DFT results

monolayer NbOCl2 in the NbOI2 structure, under -1% biaxial strain, relaxed from a polar initial structure by r2SCAN meta-GGA (remark: not checked against measurements) -> lattice constant along the metal-oxygen chain axis 3.842 Å, lattice constant along the halogen-bridged axis 6.645 Å, thickness between its outer atomic planes 3.92 Å, metal dimerization (long minus short metal-metal distance across the halogen bridges) 0.810 Å, in-plane 2D polarization 122 pC/m, effective charge of a metal atom over its polar displacement 10.1 e
monolayer TaOCl2 in the NbOI2 structure, initialized with a polar distortion and relaxed by r2SCAN+rVV10 (remark: it has no polar well) -> lattice constant along the metal-oxygen chain axis 3.832 Å, lattice constant along the halogen-bridged axis 6.618 Å, metal dimerization (long minus short metal-metal distance across the halogen bridges) 0.839 Å
NbOI2-type NbOFCl monolayer, Cl/F bridge-ordered, metals dimerized across Cl, initialized with a polar distortion and relaxed by r2SCAN+rVV10 (remark: not checked against measurements; another form is lower than the polar one) -> lattice constant along the metal-oxygen chain axis 3.855 Å, lattice constant along the halogen-bridged axis 6.227 Å, thickness between its outer atomic planes 3.90 Å, metal dimerization (long minus short metal-metal distance across the halogen bridges) 0.407 Å, in-plane 2D polarization 138 pC/m, effective charge of a metal atom over its polar displacement 9.9 e
Janus monolayer TaOClBr of NbOI2 type with Cl on top and Br on the bottom, initialized with a polar distortion and relaxed by r2SCAN+rVV10 (remark: it has no polar well) -> lattice constant along the metal-oxygen chain axis 3.835 Å, lattice constant along the halogen-bridged axis 6.783 Å, metal dimerization (long minus short metal-metal distance across the halogen bridges) 0.937 Å